{"formula": "WS2 (tungsten disulfide)", "sg": "P6_3/mmc, No. 194", "case": "2H, (10-10)[-12-10] shear, all other stress components relaxed", "xc": "r2SCAN+rVV10", "strain normal to the plane (at 1.4% shear strain) [%]": 0.0, "strain normal to the plane (at 3.5% shear strain) [%]": 0.1, "strain normal to the plane (at 7% shear strain) [%]": 0.5, "strain normal to the plane (at 10.5% shear strain) [%]": 1.1}
{"formula": "TiO2 (titanium dioxide)", "sg": "P4_2/mnm, No. 136", "case": "rutile-type structure, shear on (001) along [010], other stresses relaxed", "xc": "DFT (r2SCAN)", "remark": "past the first instability in r2SCAN", "strain normal to the plane (at 24.5% shear strain) [%]": -1.2, "strain normal to the plane (at 28% shear strain) [%]": -1.9, "strain normal to the plane (at 31.5% shear strain) [%]": -3.2, "strain normal to the plane (at 33.2% shear strain) [%]": -4.1}